Calculated properties

## 20-µm-thick zinc-blende GaInN2 drift layer with a doping concentration of 2×10¹⁵ cm⁻³
GGA-PBEsol results
energy above the binaries: 55.7 meV per atom

## trirutile-type Al2TeO6
GW (G0W0 from r2SCAN) results
calculated band gap: 5.30 eV

## Cs2S3 (space group No. 36)
HSE results
calculated band gap: 2.42 eV

## InBS3 (space group No. 9)
r²SCAN results
net magnetic moment: 0.00 μB per atom